crystal; symmetry; system; theory; lattice constant a [Å]; lattice constant b [Å]; lattice constant c [Å]; mean distance from the doped site to its 6 nearest neighbours [Å]; change in volume per atom [%]
LuCuPbSe₃; Cmcm, no. 63; point defect Cd_{Lu}, 1 in 6; r²SCAN; 4.008; 13.56; 10.47; 2.833; 0.623